Simulation summary

When the (001) face of Rb2Pd3Se4 [Fmmm] is calculated with r2SCAN, the specific surface energy is 0.08 J/m^2.